First-principles data

DFT-LDA gives a neutral nickel vacancy in CrNiGe [Cmcm, #63] (supercell size: 24 atoms, reference: pure elements) (remark: doubtful: it includes the strain energy of another functional's geometry) a formation enthalpy of 0.98 eV.
HSE06 hybrid DFT gives a neutral native oxygen interstitial in Hg2Zn2OF6 [Fd-3m, #227] (supercell size: 44 atoms, reference: pure elements) (remark: doubtful: it includes the strain energy of another functional's geometry) a formation enthalpy of 1.00 eV.
r2SCAN meta-GGA gives a neutral cobalt vacancy (site 2 of 2) in WCo2Pt [I-4m2, #119] (supercell size: 36 atoms, reference: pure elements) a formation enthalpy of 1.89 eV.
r2SCAN meta-GGA gives a neutral H interstitial in Al4GeSiO10 [Amm2] (48-atom cell, from the pure elements) a formation enthalpy of 2.82 eV.
r2SCAN meta-GGA predicts that a neutral titanium antisite on the tellurium site in Ti4BTe2 [I4/m, #87] (supercell size: 28 atoms, reference: pure elements) has a formation enthalpy of 2.77 eV.
r²SCAN+rVV10 predicts that a neutral Ir vacancy (next to 3 Co, 8 Ir and 1 Ni) in Ir6CoNi [C2/m] (32-atom cell, from the pure elements) (remark: doubtful: it includes the strain energy of another functional's geometry) has a formation enthalpy of 2.29 eV.
HSE06 hybrid DFT gives a neutral Te vacancy (next to 3 Ca and 3 Sr) in Sr2Ca3LaTe6 [C2/m] (36-atom cell, from the pure elements) (remark: doubtful: it includes the strain energy of another functional's geometry) a formation enthalpy of 4.40 eV.
r2SCAN meta-GGA gives a neutral scandium vacancy (site 3 of 5) in Sc12ZrAl3 [P4/mmm, #123] (supercell size: 32 atoms, reference: pure elements) a formation enthalpy of 1.61 eV.